Calculated properties

## La2 O12 Sr3 Te2 (P21/c, No. 14)
DFT-r2SCAN results
K_0: 89 GPa